Simulation summary

When TaVPt2Al2 [P-4m2] is calculated with DFT-LDA, the formation energy from the elements is -0.59 eV per atom.
When ZnSnO₃ [No. 38] is calculated with RPA@r2SCAN, the formation energy from the elements is -1.53 eV per atom.
We ran r2SCAN meta-GGA on CdHg3Te3Se [Cm] and found that its formation energy from the elements is -0.31 eV per atom.
We ran HSE06 hybrid DFT on SrFeN [P4/nmm] (remark: doubtful: it includes the strain energy of another functional's geometry) and found that its formation energy from the elements is -0.27 eV per atom.
When TaNb₃C₃ [No. 160] is calculated with MS0, the formation energy from the elements is -0.49 eV per atom.
We ran HSE06 hybrid DFT on AlNbO₄ [No. 109] (remark: doubtful: it includes the strain energy of another functional's geometry) and found that its formation energy from the elements is -2.93 eV per atom.
We ran r2SCAN+D4 on SrLi₂O₂ [No. 141] and found that its formation energy from the elements is -2.21 eV per atom.
When CsBeAs [No. 187] is calculated with HSE06 hybrid DFT (remark: doubtful: it includes the strain energy of another functional's geometry), the formation energy from the elements is -0.40 eV per atom.
We ran DFT (PBEsol) on GaNbF6 [Fm-3m] and found that its formation energy from the elements is -2.77 eV per atom.
We ran SOGGA on TiTa₂Mo₃ [No. 35] and found that its formation energy from the elements is -0.03 eV per atom.
When HfTi2C [Cmmm] is calculated with r2SCAN meta-GGA, the formation energy from the elements is -0.54 eV per atom.
We ran optB88-vdW on Sc3Ga2Al2N7 [R-3m] (remark: doubtful: it includes the strain energy of another functional's geometry) and found that its formation energy from the elements is -1.34 eV per atom.
We ran mBEEF on RuPdNi₂Si₈ [No. 123] and found that its formation energy from the elements is -0.28 eV per atom.
When Ga2Se2S [Cm] is calculated with rVV10, the formation energy from the elements is -0.54 eV per atom.
We ran PBEsol+D3 on Cu4SnSiS6 [Cm] and found that its formation energy from the elements is -0.49 eV per atom.
We ran DFT-LDA on NaBeSb [P-6m2] and found that its formation energy from the elements is -0.14 eV per atom.
When Y₂PdRh [No. 123] is calculated with r2SCAN meta-GGA, the formation energy from the elements is -0.90 eV per atom.
When TiPdSi [P-62m] is calculated with HSE06 hybrid DFT (remark: doubtful: it includes the strain energy of another functional's geometry), the formation energy from the elements is -0.91 eV per atom.
When ordered Sc₀.₈Ga₀.₂N [No. 71] is calculated with DFT-LDA (remark: doubtful: it includes the strain energy of another functional's geometry), the formation energy from the elements is -1.89 eV per atom.
We ran r2SCAN meta-GGA on SrMgAsO₄F [No. 15] and found that its formation energy from the elements is -2.74 eV per atom.
When ordered Sn₀.₄Si₀.₂Ge₀.₄ [No. 160] is calculated with r2SCAN meta-GGA, the formation energy from the elements is 0.12 eV per atom.
When scheelite ErVO₄ is calculated with MS1, the formation energy from the elements is -3.13 eV per atom.
When AgSbSn [No. 38] is calculated with r2SCAN+SOC, the formation energy from the elements is 0.16 eV per atom.
When ScZrRh₂ [No. 225] is calculated with r2SCAN meta-GGA, the formation energy from the elements is -0.95 eV per atom.